Compound, Space group, System, Theory, Remark, Conduction band minimum below the vacuum level [eV], experiment
I8Pb3Sn, -, two-dimensional structure, PBE+D3, -, 3.76, -
SnZnSe2, R3m, "sheet, 1 layer", PBE+D3(BJ), doubtful, 3.96, -
(11-20)-oriented CdMgSe2 surface, P3m1, 4.3 Å film, DFT (LDA), -, 3.81, -
(100)-oriented Al2As2Ga3P3 surface, Imm2, 3.9 Å film, DFT (PBE), -, 3.49, -
(100)-oriented CdS2SeZn2 surface, I-4m2, 4.0 Å film, PBEsol+D3(BJ), -, 3.60, -
CaZnO2, R-3m, "(11-20) surface, 8.0 Å film", DFT (r2SCAN), -, 2.28, -
(11-20)-oriented CdS2Zn surface, P3m1, 5.9 Å film, revPBE, -, 3.64, -
(11-20)-oriented wurtzite BeSe surface, -, 11.0 Å film, DFT (PBE), -, 2.90, -
InAlO3, R3m, "(11-20) surface, 6.5 Å film", HSE06@PBE, -, 4.52, -
Sb2SnTe4, -, two-dimensional structure, DFT (r2SCAN), -, 4.05, -
(100)-oriented CaCdF4 surface, Pmmn, 3.9 Å film, PBE+D3, -, 3.38, -
BiSbTe3, R3m, "sheet, 3 layers", DFT (LDA), doubtful, 4.65, -
(010)-oriented orthorhombic SSn surface, Pnma, 4.0 Å film, DFT (r2SCAN), -, 3.80, "SSn (Pnma): electron affinity = 3.65 eV (single crystal, 300 K, XPS and IPES)"
(11-20)-oriented Al2NP surface, P3m1, 3.5 Å film, DFT (LDA), -, 3.24, -
Se2W, -, two-dimensional structure, HSE06@PBE, -, 3.06, -
AsSbCl3I3, P3, "sheet, 2 layers", r²SCAN+D3(BJ), doubtful, 4.17, -
CdSn5O6, Pmm2, "sheet, 1 layer", rVV10, doubtful, 3.42, -
(11-20)-oriented AgF2Li surface, P6_3/mmc, 7.3 Å film, PBE+D4, -, 4.43, -
(0001)-oriented rhombohedral CdO3Sn surface, -, 5.0 Å film, DFT (PBEsol), -, 4.14, -
(110)-oriented CdMgTe2 surface, I-42d, 9.1 Å film, HSE06@PBE, -, 3.30, -
InAlSbBi, R3m, "(11-20) surface, 6.9 Å film", DFT (PBE), -, 4.44, -
galena (PbS), Fm-3m, "(001) surface, 5.9 Å film", DFT (PBEsol), -, 2.89, PbS (Fm-3m): electron affinity = 4.6 eV (300 K)
(100)-oriented BeCdP4Sn2 surface, I-4, 5.7 Å film, HSE06@PBE, -, 3.44, -
(100)-oriented CdO3Zn2 surface, Cmc2_1, 15.4 Å film, BLYP+D3(BJ), -, 4.99, -
Hg2GeO4, Fddd, "sheet, 1 layer", PBE+D3(BJ), -, 4.39, -
(11-20)-oriented GeSi3 surface, R3m, "7.8 Å film, hydrogen-capped", HSE06@PBE, -, 3.21, -
HfZrO4, I-4m2, "(100) surface, 8.0 Å film", DFT (PBE), -, 2.88, -
(11-20)-oriented HfNi2Sn2Zr surface, R3m, 4.2 Å film, DFT (PBE), -, 3.52, -
(11-20)-oriented Cd2HgS2Te surface, P3m1, 8.6 Å film, DFT (PBE), -, 4.12, -
(001)-oriented CaGeSr surface, Pnma, 13.8 Å film, PBEsol+D3(BJ), -, 1.33, -
Bi2Cl2IP, Pmn2_1, "two-dimensional structure, 2 layers", hybrid DFT (HSE06), -, 3.86, -
Br6SnZn, -, two-dimensional structure, PBE+D3(BJ), -, 5.14, -